Calculated properties

We ran DFT (r2SCAN) on orthorhombic CaSc3Se4 (No. 65) and found that its lightness (L*) is 43, its a* is 42, its CIE 1976 b* coordinate is 6 and its chroma in the CIE L*a*b* colour space is 42. When tetragonal F6HgK2Pb (No. 99) is calculated with DFT (r2SCAN), the potassium electric field gradient (Vzz) is 1.39 ×10²¹ V/m², the ηQ(K) is 0.28, the magnitude of the K quadrupole coupling constant is 2.03 MHz, the highest NQR transition frequency for K is 1.03 MHz, the lead electric field gradient (Vzz) is -16.9 ×10²¹ V/m² and the ηQ(Pb) is 0.00. When cubic CoCr4O8Zn (No. 216) is calculated with r2SCAN+U shifted to the HSE06 gap, the long-wavelength index of refraction is 2.09, the electronic contribution to the dielectric constant is 4.38, the refractive index at a wavelength of 589 nm is 2.15, the Abbe's number is 29, the lowest photon energy with direct absorption coefficient α_dir ≥ 1 μm⁻¹ is 4.41 eV and the calculated absorption threshold measured from the band-gap energy is 0.15 eV. We ran DFT (r2SCAN) on tetragonal GaRu4Ta3 (No. 123) and found that its Ga 4p electron count per atom (filled states) is 2.3 and its DOS-weighted average of E − EF over occupied Ga 4p states is -4.32 eV. When monoclinic CdMgPb2Rb4 (No. 12) is calculated with DFT (r2SCAN), the calculated SOC-corrected minimum direct gap is 0.53 eV. When monoclinic LiNa4O8V3 (No. 12) is calculated with r2SCAN+U, the V/N is 10.1 Å³ per atom. We ran hybrid DFT (HSE06) on monoclinic AsCCoNa3O7 (No. 4) and found that its largest unsigned sphere-projected magnetic moment among cobalt sites is 2.62 μ_B. When orthorhombic Ag5PdY6 (No. 65) is calculated with DFT (r2SCAN), the G-modulus is 29.7 GPa, the tensile modulus is 78.9 GPa, the Poisson's ratio ν is 0.33, the ρ is 6.98 g/cm3, the bulk modulus of elasticity is 75.9 GPa and the universal anisotropy index A^U is 0.06. We ran DFT (r2SCAN) on hexagonal BeO (No. 176) and found that its incompressibility is 181 GPa. In the lab, BeO (P63mc) shows a bulk modulus of 240 GPa. When monoclinic C15H18O5S2 (No. 9) is calculated with r2SCAN + SOC, the VB spin splitting is 0.00 meV and the conduction-band spin splitting is 0.00 meV. We ran DFT (r2SCAN) on tetragonal BFeNY (No. 129) and found that its lightness (L*) is 68, its a* is 0.00, its CIE 1976 b* coordinate is -3 and its chroma in the CIE L*a*b* colour space is 3. We ran DFT (r2SCAN) on orthorhombic CoCrNi6 (No. 38) and found that its G-modulus is 103 GPa, its tensile modulus is 262 GPa, its Poisson's ratio ν is 0.28, its ρ is 8.91 g/cm3, its bulk modulus of elasticity is 198 GPa and its universal anisotropy index A^U is 1.1.